{"compound": "α-cristobalite SiO2(101) with 4.9 Q³ silanols/nm²", "system": "intact adsorbed AlEt3, surface coverage 0.61 nm⁻²", "method": "r2SCAN on r2SCAN+rVV10 geometries", "ΔE_vac relative to the adsorbate-free surface [eV]": 0.21}
{"compound": "2×1-reconstructed Si(100) slab with both atoms of every dimer singly F-terminated", "system": "reacted N2O (split into N2 (with no bond to the surface) and O (on Si)), surface coverage 0.85 nm⁻²", "method": "r2SCAN on r2SCAN+rVV10 geometries", "remark": "other products may be lower", "ΔE_vac relative to the adsorbate-free surface [eV]": -0.10}
{"compound": "a-HfO2 (6.7 OH/nm²)", "system": "intact adsorbed CHF3, surface coverage 0.84 nm⁻²", "method": "r2SCAN on r2SCAN+rVV10 geometries", "remark": "one small patch, and a learned potential made the glass", "ΔE_vac relative to the adsorbate-free surface [eV]": 0.15}
{"compound": "a-Al2O3 (7.2 OH/nm²)", "system": "reacted C2H2 (turned into C2H3O (with OH from the slab, on Al)), surface coverage 0.90 nm⁻²", "method": "r2SCAN on r2SCAN+rVV10 geometries", "remark": "one small patch, and a learned potential made the glass; the surface is metastable, as it has a lower form; other products may be lower", "ΔE_vac relative to the adsorbate-free surface [eV]": -0.37}